Calculated properties

Task: estimate the r²SCAN result for Cu3AsO6 (P-1).
Answer: average QTAIM atomic volume of Cu 9.2 Å3, average QTAIM atomic volume of As 5.9 Å3 and average QTAIM atomic volume of O 11.3 Å3

Task: estimate the r2SCAN+U result for La2CuFeO6 (P21/c).
Answer: average QTAIM atomic volume of La 17.3 Å3, average QTAIM atomic volume of Cu 7.6 Å3, average QTAIM atomic volume of Fe 6.9 Å3 and average QTAIM atomic volume of O 11.6 Å3